First-principles data

TlAsP2S6 [P21]
functional: DFT-PBEsol
hole mass (harmonic mean over directions): 1.546 m_e

Co3Ge2 [R-3m]
functional: DFT-PBEsol
density of states within about 0.2 eV of the Fermi level: 1.065 states/eV per atom
spin polarisation near the Fermi level: -39.92 %
largest spin moment on one atom: 0.302 μB

rutile TaO2 [P42/mnm], -1.2% biaxial strain in the (110) plane
functional: r²SCAN-L
density of states within about 0.2 eV of the Fermi level: 0.356 states/eV per atom
energy relative to the unstrained cell: 7.712 meV/atom
mean in-plane stress, positive in tension: -8.376 GPa

GeO2 [Ama2]
functional: DFT-r2SCAN
hole mass (harmonic mean over directions): 4.603 m_e
median energy of the optical transitions: 11.00 eV

Cd3BeS2Te2 [Pmm2]
functional: PET-MAD-S 1.6 (machine-learned potential)
volume: 27 Å³ per atom

Gd2WO6 [I-42m]
functional: DFT-PBEsol
volume: 15 Å³ per atom

SnO2 [Fd-3m], +3% shear strain between [110] and [001]
functional: HSE06@PBE
calculated smallest direct gap: 3.557 eV
observed: unstrained SnO2 (rutile, P42/mnm): band gap = 3.7 eV (0 K)

L10 RhMn [P4/mmm], on the lattice of PtMn
functional: WC
net magnetic moment: 0.0 μB per atom

W2VSnS8 [Imm2], -2.25% biaxial strain in the (010) plane, other dimensions held
functional: rVV10
net magnetic moment: 0.1 μB per atom

Cu2ScInS4 [P2221]
functional: DFT-HSE06
calculated band gap: 2.2 eV

Co21NiPt2 [Immm], at 1.5 GPa
functional: DFT-r2SCAN
density of states within about 0.4 eV of the Fermi level: 0.865 states/eV per atom
spin polarisation near the Fermi level: -70.12 %
largest spin moment on one atom: 1.998 μB

Fe2CdSi [P4/mmm]
functional: DFT-r2SCAN
remark: doubtful: it relaxed to a cell whose proportions differ from the given one's by over 8%
volume: 14 Å³ per atom